DFT results

According to r2SCAN, Ba4AlTaO8 [P21/c] (temperature: 300) has a share of the heat-carrying phonons' scattering that is by four-phonon collisions at 300 K by the Boltzmann equation in r2SCAN of 9.5 % and a free path beyond which half of the heat is carried at 300 K by the Boltzmann equation in r2SCAN of 14.3 nm.
At the strained cells' levels (r2SCAN, without spin-orbit coupling) level, Sn3LaKTe5 [R3m] (temperature: 600, bands: hse06, carriers: electrons, doping: 19) shows an electrons' deformation potential of 3.2 eV.
At the PBEsol level, Y5GeS4 [I4/m] shows a volume of 21.2 Å³/atom.
At the r2SCAN+rVV10 level, molybdomenite (lead selenite) shows a shear modulus of 23 GPa and a Young's modulus of 60 GPa.
According to r2SCAN, a (100) slab of CaWO4 (calcium tungstate) [I4_1/amd] has an ionization potential of 7.88 eV.
According to AMSET without the carriers' screening of phonons (r2SCAN's bands fitted to HSE06's, with spin-orbit coupling), AuAlGeTe4 [I-4] (temperature: 600, bands: hse06, carriers: holes, doping: 19) has a mobility of holes at 600 K by AMSET of 173 cm²/(V s), a mobility of holes at 600 K by AMSET along the second-best axis of 190 cm²/(V s), a share of polar phonons in the pure crystal's scattering of holes at 600 K of 89 %, a rate at which polar phonons scatter holes in the pure crystal at 600 K of 26.3 per ps, a mobility with 10¹⁹ holes per cm³ at 600 K by AMSET of 109 cm²/(V s) and a conductivity with 10¹⁹ holes per cm³ at 600 K by AMSET of 174 S/cm.
At the r2SCAN level, TiTaN2 [P63/mmc] shows a mean ε2 of the transitions between bands from 800 to 2500 nm of 27.9, a mean absorption of a small sphere in water from 700 to 1350 nm of 6.7 μm² per μm³ and a mean absorption of a small sphere in water from 400 to 700 nm of 20.3 μm² per μm³.
At the r2SCAN level, Zn2Pt2Ir2WTi [P-4m2] shows a formation energy of -0.54 eV/atom.
According to r2SCAN, a (111) slab of SnBa2 [Fm-3m] has an ionization potential of 2.18 eV.
According to phonons at Γ and the response to a field (r2SCAN+U), TcCuO4 [Cmcm] (temperature: 600, bands: hse06, carriers: holes, doping: 19) has a static permittivity, as AMSET was given it of 9.4 and a polar phonon's effective energy of 24 meV.
According to r2SCAN+rVV10, the (01-18) surface of CsNaGd2S4 [R-3m] has a surface energy of 0.53 J/m2.
According to the Boltzmann equation for a metal (r2SCAN, scaled by Ziman's formula, with PBEsol's spin-orbit correction), Hf2CN [Fd-3m] (spin-orbit: if heavy) has a phonon-limited resistivity at 77 K by Ziman's formula in r2SCAN, with any correction for spin-orbit coupling of 1.15 μΩ cm.
According to r2SCAN+rVV10, ordered GeSe0.5S0.5 [P2_1] has a formation energy of -0.24 eV/atom.
According to r2SCAN+rVV10, a (001) slab of InHg2AgS4 [I-42m] has a surface energy of 0.30 J/m2.
According to r2SCAN, NiF3 (nickel trifluoride) [Fd-3m] has a magnetic moment of 0.25 μB/atom.
At the r2SCAN level, α-thorium disilicide shows a bulk modulus of 111 GPa.
According to a learned potential, on a structure that the potential relaxed and DFT didn't, V2Ta4C [Fd-3m] has a volume by a learned potential, on a structure that it relaxed and DFT didn't of 14.85 Å³ per atom, a formation energy by a learned potential, on a structure that it relaxed and DFT didn't of -0.309 eV per atom and an energy above rivals by a learned potential, on a structure that it relaxed and DFT didn't of 43 meV per atom.
According to r2SCAN, a (101) slab of LuLa3BaSi3O13 [P2_1] has a surface energy of 1.13 J/m2.
According to HSE06+D3, SbOCl2 [Cm] has a magnetic moment of 0.00 μB/atom.
According to r2SCAN+rVV10, Tl4Ge7S3 [P-3m1] has a density of 6.46 g/cm³, an energy above competing phases of 41 meV/atom and a cohesive energy of 3.57 eV/atom.
At the r2SCAN level, Mg3Zn3Mn2Mo7ON14 [P3m1] shows a magnetic moment of 0.00 μB/atom.
According to strained cells' levels (r2SCAN, without spin-orbit coupling), SnPd3O8 [P2] has an electrons' deformation potential of 4.5 eV.
At the r2SCAN+rVV10 level, the (110) surface of InSn2Cl5 [I4/mcm] shows a surface energy of 0.24 J/m2.
At the r2SCAN level, a (110) slab of AlZnCu6 [Fm-3m] shows a work function of 4.50 eV.